Calculated properties

Formula	Case	Method	Average displacement of the anions with respect to the cations [Å]	Effective charge per anion over the polarisation reversal path [e]
calcium- and zirconium-codoped wurtzite AlN, with 16.7% and 16.7% of cation sites occupied, respectively	(0001) thin film, in-plane biaxial strain -1%, one Al32Ca8Zr8N48 quasirandom supercell, homogeneous ferroelectric switching along the path through the planar h-BN-like configuration	r2SCAN+rVV10	1.177	-2.99
ZrO2, polar orthorhombic Pca21 structure, O sublattice 1.56% vacant with no charge compensation	biaxially strained (-2%) (111) film, Zr32O63 cell, single-domain reversal with the polar and non-polar spacer layers swapping roles	r2SCAN+rVV10	0.613	-2.01